With DFT (PBEsol), we obtain for cubic ZnTiIrGa (F-43m, #216) a mean electron mass of 1.64 m_e.